DFT results

[r2SCAN+U] BaV8O16 (space group P-1): formation energy = -2.60 eV per atom
[r²SCAN] HfW7 (space group Im-3m): formation energy = 0.02 eV per atom